Simulation summary

Ag1 F3 O1 Te1 [P42/n] was studied in r2SCAN, where its n(Ag 4d) per atom summed over filled states equals 10, its band center ε_4d − E_VBM of occupied Ag states equals -0.99 eV, its n(Te 5s) per atom summed over filled states equals 1.5, its band center ε_5s − E_VBM of occupied Te states equals -8.87 eV, its n(Te 5p) per atom summed over filled states equals 1.7 and its band center ε_5p − E_VBM of occupied Te states equals -5.34 eV.

Within r2SCAN, Ag2 Au1 Ba8 Pd1 [P2/m] is found to have a n(Au 5d) per atom summed over filled states of 9.8 and a band center ε_5d − EF of occupied Au states of -4.90 eV.

Al1 Ru6 Si5 [Immm] was studied in r2SCAN, where its n(Ru 4d) per atom summed over filled states equals 7.6, its band center ε_4d − EF of occupied Ru states equals -3.24 eV, its n(Al 3p) per atom summed over filled states equals 2.0, its band center ε_3p − EF of occupied Al states equals -5.08 eV, its n(Si 3p) per atom summed over filled states equals 2.5 and its band center ε_3p − EF of occupied Si states equals -5.28 eV.

B2 Ga1 Rh5 Zr2 [P4/mbm] was studied in r2SCAN, where its n(Zr 4d) per atom summed over filled states equals 2.8, its band center ε_4d − EF of occupied Zr states equals -3.51 eV, its n(Rh 4d) per atom summed over filled states equals 8.2, its band center ε_4d − EF of occupied Rh states equals -3.65 eV, its n(Ga 4s) per atom summed over filled states equals 1.1 and its band center ε_4s − EF of occupied Ga states equals -7.75 eV.

LaNiSn3 [Cmmm] was studied in r2SCAN, where its n(Sn 5s) per atom summed over filled states equals 1.4, its band center ε_5s − EF of occupied Sn states equals -7.64 eV, its n(Sn 5p) per atom summed over filled states equals 2.7 and its band center ε_5p − EF of occupied Sn states equals -2.93 eV.

Within r2SCAN, Cu1 Mn1 Ti2 [P4/mmm] is found to have a n(Ti 3d) per atom summed over filled states of 2.9, a band center ε_3d − EF of occupied Ti states of -1.96 eV, a n(Mn 3d) per atom summed over filled states of 6.0, a band center ε_3d − EF of occupied Mn states of -1.62 eV, a n(Cu 3d) per atom summed over filled states of 9.6 and a band center ε_3d − EF of occupied Cu states of -3.62 eV.

Cu1 K1 Sc1 Se3 [P21/m] was studied in r2SCAN+rVV10, where its n(K 3p) per atom summed over filled states equals 6.0, its band center ε_3p − EF of occupied K states equals -13.40 eV, its n(Cu 3d) per atom summed over filled states equals 9.6, its band center ε_3d − EF of occupied Cu states equals -2.44 eV, its n(Sc 3d) per atom summed over filled states equals 1.7 and its n(Se 4p) per atom summed over filled states equals 4.8.

Within r2SCAN+rVV10, Cl6 K1 Ru1 Tl1 [C2] is found to have a n(K 3p) per atom summed over filled states of 6.0, a band center ε_3p − E_VBM of occupied K states of -12.74 eV, a n(Tl 6s) per atom summed over filled states of 1.9, a band center ε_6s − E_VBM of occupied Tl states of -3.78 eV, a n(Tl 6p) per atom summed over filled states of 0.8 and a n(Ru 4d) per atom summed over filled states of 6.3.

Ca2 Ge4 Rh3 Zn1 [P-4m2] was studied in r2SCAN, where its n(Ge 4p) per atom summed over filled states equals 3.1 and its band center ε_4p − EF of occupied Ge states equals -3.36 eV.

BaMgPd [Pnma] was studied in r2SCAN, where its n(Ba 5p) per atom summed over filled states equals 6.0, its band center ε_5p − EF of occupied Ba states equals -13.99 eV, its n(Pd 4d) per atom summed over filled states equals 9.7 and its band center ε_4d − EF of occupied Pd states equals -2.86 eV.

Within r2SCAN+rVV10, C8H8ClNO2 [P21] is found to have a n(C 2p) per atom summed over filled states of 2.6, a band center ε_2p − E_VBM of occupied C states of -5.63 eV, a n(H 1s) per atom summed over filled states of 0.6, a band center ε_1s − E_VBM of occupied H states of -6.49 eV, a n(O 2p) per atom summed over filled states of 4.4 and a band center ε_2p − E_VBM of occupied O states of -4.70 eV.

Cr1 Mg1 S8 V3 [R3m] was studied in r2SCAN, where its n(Cr 3d) per atom summed over filled states equals 4.7, its band center ε_3d − EF of occupied Cr states equals -2.39 eV, its n(V 3d) per atom summed over filled states equals 3.6, its band center ε_3d − EF of occupied V states equals -2.47 eV, its n(S 3p) per atom summed over filled states equals 4.7 and its band center ε_3p − EF of occupied S states equals -3.18 eV.